Simulation summary

amorphous InGaZnO4 generated with a cooling rate of 3 K/ps, O atom (bonded to 2 In and 1 Zn at 1.89 to 2.06 Å) (the lower in coupling of 2 such), defect-free, melt-quenched sample 3 by HSE06 on r2SCAN geometries (remark: such values missed their lab check; a learned potential made the glass) => ¹⁷O quadrupolar coupling constant C_Q 4.82 MHz
amorphous In-Ga-Zn-O (In:Ga:Zn = 2:1:1), Zn atom (bonded to 4 O at 1.89 to 2.08 Å), defect-free, melt-quenched sample 7 by r2SCAN with semicore states (remark: such values missed their lab check; a learned potential made the glass) => ⁶⁷Zn quadrupolar coupling constant C_Q -26.0 MHz
alpha-alumina, Nb-for-Al substitution, 1 × 10^20 defects per cm^3, each with charge -1 and 3 unpaired electrons, no phonon scattering by free carriers by r2SCAN + T-matrix and Boltzmann transport (remark: this method missed its lab check on dopants that give free carriers; the defect's scattering is probably a little low; leaves out scattering by the defect's spin or reorientation) => average phonon-defect scattering rate at 2 THz due to force-constant changes only 0.82 ns⁻¹, average phonon-defect scattering rate at 3 THz due to force-constant changes only 4.4 ns⁻¹, average phonon-defect scattering rate at 4 THz due to force-constant changes only 15 ns⁻¹, average phonon-defect scattering rate at 6 THz due to force-constant changes only 87 ns⁻¹, average phonon-defect scattering rate at 8 THz due to force-constant changes only 120 ns⁻¹, average phonon-defect scattering rate at 12 THz due to force-constant changes only 160 ns⁻¹
CH2C(O)CC(C)O adsorbed on Mo(321) by RPBE//rev-vdW-DF2 (remark: the same calculation in rev-vdW-DF2 missed its lab check) => formation energy referenced to gas-phase CH4, H2O and H2 6.07 eV
a-HfO2 with an OH site density of 6.7 sites/nm², bis(ethylcyclopentadienyl)ruthenium adsorbed on a full inhibitor layer of butanethiol (bound by BuSH + OH* → C4H9S* + H2O; 3.3 per nm²), supercell area 1.19 nm², p_gas = 10 Pa by transition-state theory on optB88-vdW//r2SCAN+rVV10 (remark: not checked against measurements; one patch of a glass that a learned potential made; with estimated vibrations) => lg θeq for molecular adsorption at 250 °C, with no reactions considered -5.3
SiO2(101) surface in the α-cristobalite phase with a silanol number of 4.9 OH/nm² (single silanols), etch step (*O)3SiF + PF3(g) → (*O)2SiF2 + *OPF2 (PF3 breaking the Si-O back bond), computational cell spanning 1.63 nm² in the surface plane by r2SCAN+rVV10 => highest occupied level of the slab relative to the vacuum level before reaction -8.21 eV, pre-reaction lowest unoccupied energy level of the slab with respect to vacuum -1.53 eV, Δμz per cell (TS − initial surface, z pointing out of the surface) -0.02 e Å
Al-doped 3C-SiC (F-43m) with 3.7% of the Si sites substituted (1.8×10²¹ cm⁻³), neutral dopants arranged periodically, fixed undoped r2SCAN cell, without spin-orbit interaction by HSE06 on r2SCAN geometries (remark: not checked against measurements) => doping-induced shift of the lowest sublevel of the split valence band edge -0.450 eV, spectral weight of the lowest VBM-derived level 12 %, energy shift upon doping of the second-lowest component of the split valence band maximum 0.197 eV, spectral weight of the second-lowest sublevel of the split valence band edge 87 %
isolated Sc⁰–Cr⁰ atom pair, minimum-energy electronic state among those found by scalar-relativistic r2SCAN => HOMO energy at 1.8 Å -3.69 eV, HOMO energy at 2 Å -3.29 eV
Rh [Fm-3m], in shear on (111) along [11-2], other stresses relaxed by r2SCAN meta-GGA => separation of the neighboring rhodium atoms pulled apart most when sheared to 0% strain 2.687 angstrom, separation of the neighboring rhodium atoms pulled apart most when sheared to 1.4% strain 2.704 angstrom, separation of the neighboring rhodium atoms pulled apart most when sheared to 3.5% strain 2.731 angstrom, separation of the neighboring rhodium atoms pulled apart most when sheared to 7% strain 2.778 angstrom, separation of the neighboring rhodium atoms pulled apart most when sheared to 10.5% strain 2.831 angstrom, separation of the neighboring rhodium atoms pulled apart most when sheared to 12.2% strain 2.859 angstrom
zinc-blende InP [F-43m], Bi on In's site by r2SCAN+rVV10 with HSE06 band edges (remark: a further charge may be stable) => lowest stable charge state 0.00 e
amorphous In-Ga-Zn-O (In:Ga:Zn = 5:1:3), O atom (neighbours Ga at 1.87 Å (which has 4 O), Zn at 1.88 Å (3 O), Zn at 1.91 Å (4 O); 2.86 Å from the defect) at an O vacancy (charge +2; the missing O was bonded to 2 In and 2 Zn; nearest metals In at 2.4 Å, Zn at 2.5 Å, Zn at 2.5 Å, In at 2.7 Å and Zn at 3.0 Å), 1 eV smearing, energy calibration from the experimental ZnO peak position by LAK with a full core hole on r2SCAN geometries (remark: such values missed their lab check; a learned potential made the glass) => photon energy at which the O K-edge absorption cross section first reaches 0.25 Mb 531.69 eV, center of gravity of the O K-edge absorption from 528 to 548 eV 538.56 eV, photon energy of the 1st of 4 absorption maxima at the oxygen K edge 535.0 eV, energy position of oxygen K-edge XANES peak 2 of 4 537.9 eV, energy of the 3rd of 4 peaks in the O K-edge XAS spectrum 540.4 eV, oxygen K-edge absorption peak energy (4th of 4 peaks) 545.0 eV
Mo2N (dimolybdenum nitride) [#141], random vacancies on the N sublattice, concentration 9% on the nitrogen sublattice, 3.1 per 100 sites overall, frozen ions, orientationally averaged by PBEsol + Kubo-Greenwood (remark: not checked against measurements; the perfect host distorts too; even the perfect host changes shape in PBEsol, so it may not keep this structure) => ρ_res 55.4 uOhm cm, ratio of residual resistivity ρ0 to defect content 18 μΩ cm per % of sites
gas-phase dissociation RuCpMe(CO) → RuCpMe + CO by PBE0-D3(BJ)//ωB97X-D3(BJ) (remark: not checked against measurements) => bond dissociation energy at 0 K 2.08 eV
the reaction CH3C(CH2)CH3* → CH3C(CH)CH3* + H* on W(110) by rev-vdW-DF2 => r(C···H) of the scissile bond in the transition structure 1.71 angstrom, abs(ν_imag) at the TS, rigid slab 743 cm-1, net Bader charge of the adsorbate at the transition state -0.94 e, ZPE(TS) − ZPE(reactant state) -0.14 eV
interfacial Ge dangling bond (O₂Ge back-bonds) at the Ge(001)/GeO2 interface, structural model 2, 1.1 Å into the amorphous GeO2 from interface 1, total charge +1, reaction: Ge-H + H on an anion → bare Ge + H2 by r2SCAN meta-GGA (remark: one path at one site in one model; the bonds that change differ from those named; not checked against measurements) => EIS − [E(DB⁰) + E(H2, gas) + E(h⁺ at Ge VBM)] -1.24 eV, energy at the top of the reaction barrier, taking an isolated uncharged dangling bond plus free H2 plus a hole at the germanium valence-band top as zero 0.18 eV, final-state energy relative to the isolated neutral dangling bond, gas-phase H2 and a hole at the Ge VBM -0.31 eV
H/Si(001)-(2×1) with rebonded SB-type steps, reaction GeH4(g) + H* → GeH3* + H2(g) (exchange with a surface group; the molecule's Ge atom gives one of its own H atoms to the leaving group, and takes the surface's) at a surface Si atom that is rebonded to a step, cell cross-section 4.73 nm² parallel to the surface by ωB97M-V//r2SCAN+rVV10 with a CCSD(T) cluster correction (remark: not checked against measurements) => barrier height referenced to the adsorbed state 2.17 eV, apparent activation energy (TS relative to the separated reactants) 1.90 eV, barrier for the back reaction of the adsorbed products 2.19 eV, max(Ej − Ei) over all states i and later states j of the reaction path, including the desorbed state 2.17 eV
gaseous CCl2I, name: dichloroiodomethyl radical by B2GP-PLYP-D3(BJ)//ωB97X-D3(BJ) (remark: not checked against measurements) => ionisation energy (vertical) 8.01 eV, EA (vertical) 0.90 eV, EA_ad 2.10 eV, vertical detachment energy (VDE) of the anion 3.06 eV
gas-phase reaction Ir(Me-amd)(CO)2 → Ir(CO)2 + Me-amd, Me-amd: N,N'-dimethylacetamidinato by PBE0-D3(BJ) => reactant Ir-N distance to the leaving group 2.069 angstrom, total Wiberg-Mayer bond index to the leaving ligand 0.80, Bader fragment charge of the leaving ligand before dissociation -0.40 e, non-ZPE-corrected dissociation energy to fragments in their unrelaxed geometries 553 kJ/mol
dissociation of adsorbed CHNH into adsorbed CNH and H on Ru(10-15) by RPBE//rev-vdW-DF2 (remark: not checked against measurements) => surface reaction energy ΔE, each adsorbate in its own cell -0.63 eV
TaSi2 (tantalum disilicide) [#180], off-center substitutional Si at the Ta site by PBEsol + defect scattering theory (remark: not checked against measurements) => orientationally averaged specific residual resistivity (dilute limit) 60.7 μΩ cm per at.%
gas-phase ion-pair formation e⁻ + MnMe → Mn⁺ + CH3⁻ + e⁻ by r2SCAN-D4//ωB97X-D3(BJ) (remark: not checked against measurements; a ground state's spin is unsure) => Eth (thermochemical, 0 K) 8.75 eV
the gas-phase addition WOF4 + SiH4 → W(SiH3)(OH)F4 by transition-state theory with Eckart tunneling on ωB97M-V//ωB97X-D3(BJ) (remark: not checked against measurements; may be far slower at low pressure) => high-pressure-limit log₁₀(reaction efficiency per collision) at 100 °C -32.8, high-pressure-limit log₁₀(reaction efficiency per collision) at 200 °C -26.7, high-pressure-limit log₁₀(reaction efficiency per collision) at 300 °C -22.7, high-pressure-limit log₁₀(reaction efficiency per collision) at 400 °C -19.8
tetragonal (P42/nmc) Hf0.5Zr0.5O2 with Sn on 6.25% of the cation sites and uncompensated vacancies on 1.56% of the O sites, stress-free, one quasi-random Hf15Zr15Sn2O63 cell by HSE06 hybrid DFT (remark: not checked against measurements; the tetragonal cell is distorted, and is tetragonal only on average) => ε∞ (mean) 4.63
SiCl2/Ir(111), clean surface, molecularly adsorbed at 0.98 per nm² by vdW-DF2 (remark: at best metastable, as a reacted form is lower in r2SCAN+rVV10) => d_min(Si_ads-Ir_surf) 2.39 angstrom